DFT results

* CdSnTe2 (R-3m, no. 166), neutral missing tellurium atom, 28-atom supercell, elemental reference states: GGA-PBEsol energy of formation 1.84 eV